{"compound": "SnO2:Nb (P42/mnm, 4.17% of the Sn sublattice, [Nb] = 1.1×10²¹ cm⁻³)", "system": "periodic dopants in the neutral charge state, lattice vectors of the r2SCAN-relaxed undoped host, spin-orbit effects omitted", "method": "HSE06 on r²SCAN geometries", "remark": "not checked against measurements", "calculated band gap of the undoped host [eV]": 2.828, "calculated gap between the doped cell's filled and empty bands (at the sampled k-points) [eV]": 0.037}